Computed values

* Au2Sb3Xe2F19 [No. 2]: HSE theoretical minimum direct energy gap 1.45 eV, theoretical band gap with SOC 1.36 eV, theoretical lowest direct energy gap with spin–orbit effects 1.42 eV
* MnB2 [No. 71]: r²SCAN bulk resistivity times mean free path along the axis where the product is largest 40.1 ×10⁻¹⁶ Ω m², transport spin polarisation 16 %